Simulation summary

| Formula | Space group | Method | Result |
|---|---|---|---|
| PtGaAlO5 | P2/c, monoclinic | DFT (r2SCAN) | volumetric mass density 7.74 g/cm³; E_coh 5.19 eV per atom |
| Ag(BF4)F | P4/n, tetragonal | r2SCAN+rVV10 | volumetric mass density 4.15 g/cm³; energy relative to competing phases -37 meV/atom; E_coh 4.29 eV per atom |
| ZrZnBi2 | C2/m, monoclinic | r2SCAN+rVV10 | volumetric mass density 9.90 g/cm³; energy relative to competing phases 80 meV/atom; E_coh 3.42 eV per atom; total density of states (TDOS) at E_F 0.34 per eV per atom |
| InTa3N6 | Ia-3 | DFT (r2SCAN) | volumetric mass density 10.21 g/cm³; energy relative to competing phases 75 meV/atom; E_coh 6.46 eV per atom |
| Li3MnO4 | Pmn21, orthorhombic | r2SCAN+U | volumetric mass density 2.81 g/cm³; energy relative to competing phases 60 meV/atom |
| NiCoMoS4 | Pm | r2SCAN+rVV10 | volumetric mass density 5.08 g/cm³; energy relative to competing phases 177 meV/atom; E_coh 4.57 eV per atom; total density of states (TDOS) at E_F 0.33 per eV per atom |
| Ga2C4N4(N2)(CN2)2 | Cmcm, orthorhombic | r2SCAN+rVV10 | volumetric mass density 2.69 g/cm³; energy relative to competing phases 166 meV/atom; E_coh 5.58 eV per atom; total density of states (TDOS) at E_F 0.07 per eV per atom |
| CaCu2O3 | Pmmn | DFT (r2SCAN) | volumetric mass density 4.89 g/cm³; E_coh 4.63 eV per atom |